Crystal & Space group & Functional & Energy of mixing from PtI2Br and PtBrCl2 in the C2/c structure [meV/atom] \\
\hline
Pt2I3Br2Cl & P1 & DFT (PBEsol) & 2.118 \\